compound	system	functional	remark	overlayer-induced change in work function ΔW [eV]
bare Cu(111) surface	ordered monolayer of the thiol C2H6S (R-SH → RS* + ½ H2, R = ethyl), 4.55 molecules per nm², 1 per cell	BEEF-vdW on rev-vdW-DF2 geometries	this kind of calculation missed its lab check; without the metal adatoms that real thiolates bind; such changes were mostly too negative	-1.10